Calculated properties

[harmonic transition-state theory on RPBE//rev-vdW-DF2] reaction Al(CH3)3* → Al(CH3)2* + CH3* on Al-terminated RuAl(100) precovered with 1.9 chd per nm², 1.61 nm² cell, chd: 1,3-cyclohexadiene (remark: the program warned about an electronic state): log10 of the reverse rate constant in s⁻¹ at 300 °C, per site at unit coverages = 6.9
[harmonic transition-state theory on RPBE//rev-vdW-DF2] reaction Si2H6* → 2 SiH3* on Ni-terminated δ-Ni2Si(100) (axes b < a < c) precovered with 2.9 PF3 per nm², periodic surface cell of 1.05 square nanometres (remark: the layer rearranges into a higher form than its reference, and a lower one may exist; the barrier may be too high, as the path starts above the reactants' lowest state; the saddle has no imaginary mode on a rigid slab; the barrier may be too low, as DFT didn't follow the whole path; an earlier saddle may be higher): log10 of the reverse rate constant in s⁻¹ at 300 °C, per site at unit coverages = 0.5
[harmonic transition-state theory on RPBE//rev-vdW-DF2] reaction Ru(C6H6)* → Ru(cyclo[CCHCHCHCHCH])* + H* on Ru(10-15) (remark: an adsorbate's ring lies on the surface, and has nearly left its metal; the barrier may be too low, as DFT didn't follow the whole path): log10 of the reverse rate constant in s⁻¹ at 300 °C, per site at unit coverages = 4.9
[harmonic transition-state theory on optB88-vdW//rev-vdW-DF2] splitting of surface-bound N2O into surface-bound NO and N on the molybdenum (110) surface already carrying 2.3 ethylcyclopentadienyl ligands per square nanometer, periodic surface cell of 1.75 square nanometres (remark: the same calculation in rev-vdW-DF2 missed its lab check on clean surfaces' barriers): log10 of the reverse rate constant in s⁻¹ at 300 °C, per site at unit coverages = -6.0, log10 of the reactive uptake coefficient at 300 °C, excluding site blocking by the layer = 0.0
[harmonic transition-state theory on optB88-vdW//rev-vdW-DF2] HCl* + O* → OH* + Cl* step on the Al-terminated (100) facet of NiAl (remark: the same calculation in rev-vdW-DF2 missed its lab check on barriers; no saddle, as the path falls straight to the products; a reactant or product has no intact minimum): log10 of the reverse rate constant in s⁻¹ at 300 °C, per site at unit coverages = -1.0
[harmonic transition-state theory on rev-vdW-DF2] bond cleavage in BH3* to yield BH2* and H* on Rh(211) with an acetylacetonate adlayer of 1.7 ligands nm⁻², 1.78 nm² cell, acac: acetylacetonate (remark: this method missed its lab check on clean surfaces' barriers; an adsorbed state may be short-lived): log10 of the reverse rate constant in s⁻¹ at 300 °C, per site at unit coverages = 8.2
[harmonic transition-state theory on RPBE//rev-vdW-DF2] the reaction SiH2I2* → SiHI2* + H* on Si-terminated NiSi2(111) precovered with 15.6 Ni per nm², 1.15 nm² cell: log10 of the reverse rate constant in s⁻¹ at 300 °C, per site at unit coverages = 12.2, base-10 logarithm of the reactive sticking coefficient at 300 °C = 0.0
[harmonic transition-state theory on RPBE//rev-vdW-DF2] reaction HCOOH* → HCO* + OH* on Ir(111) precovered with 1.9 hfac per nm², 1.61 nm² cell, hfac: hexafluoroacetylacetonate (remark: the layer rearranges into a higher form than its reference, and a lower one may exist): log10 of the reverse rate constant in s⁻¹ at 300 °C, per site at unit coverages = 8.0